First-principles data

trigonal CsMoSO6 (space group P312) was studied in MACE-MPA-0 (machine-learned potential), where its c44 equals 8.59 GPa, its Hill-averaged Poisson ratio equals 0.342, its v_L (polycrystal) equals 4.009 km/s, its speed of sound (shear waves, polycrystal) equals 1.966 km/s and its Debye temperature Θ_D from the average sound velocity equals 258.8 K.